Calculated properties

Crystal & Space group & Case & Functional & Remark & ΔE_f [eV per atom] \\
\hline
Cd₂In₂O₅ & P6₃/mmc, No. 194 & - & MACE-MPA-0 (machine-learned potential) & - & -1.43 \\
Bi₂Sb₂P₃I₃ & Cm, No. 8 & - & optB86b-vdW & doubtful: it includes the strain energy of another functional's geometry & 0.01 \\
Cd2Hg5Te7 & R3m & - & PET-MAD-S 1.6 (machine-learned potential) & - & -0.32 \\
ordered InP₀.₅Sb₀.₅ & P3m1, No. 156 & P3m1 ordered phase, 38% dissimilar pairs & DFT (PBE) & - & -0.11 \\
ordered Mg₀.₅Cd₀.₅Se & P3m1, No. 156 & P3m1 ordered phase, 38% dissimilar pairs & PET-OMat-S (machine-learned potential) & - & -0.94 \\
TaRu & P4/mmm & started as Cmmm & DFT (r2SCAN) & - & -0.34 \\
CdBe3Se2Te2 & Pm & - & DFT (PBEsol) & - & -0.48 \\
ordered In₀.₅Ga₀.₅S & P6̄m2, No. 187 & - & PBE+D3(BJ) & - & -0.63 \\